Computed values

We ran r²SCAN on N on O's site in amorphous InGaZnO4 (at an O site originally bonded to Ga at 1.86 Å, Zn at 1.97 Å, In at 2.21 Å) (remark: a learned potential made the glass; not checked against measurements, and a related check on crystals missed; a single hole may be bound too weakly; one site in one model) and found that its charge-state transition level (+/0) under the CBM is 0.39 eV, its charge-state transition level (0/-) under the CBM is 0.70 eV, its charge-state transition level (+/0) referenced to the VBM is 1.16 eV and its charge-state transition level (0/-) referenced to the VBM is 0.85 eV.